Zr<sub>4</sub>AsSe<sub>3</sub>S<sub>2</sub> (C2/m); r2SCAN meta-GGA; electronic density of states near the Fermi level (within about 0.4 eV) 0.380 states/eV per atom; energy of mixing ΔE<sub>mix</sub> (reference states: Zr<sub>4</sub>AsSe<sub>5</sub> and Zr<sub>4</sub>AsS<sub>5</sub>, both in space group C2/m) -3.989 meV/atom
HfZrCTe (P6<sub>3</sub>mc), neutral missing tellurium atom, 32 atoms per supercell; r2SCAN+SOC; electronic density of states near the Fermi level (within about 0.4 eV) 0.307 states/eV per atom